Calculated properties

When Al1 K1 Na2 O8 V2 in P-3m1 is calculated with r²SCAN, the calculated E_gap is 3.69 eV.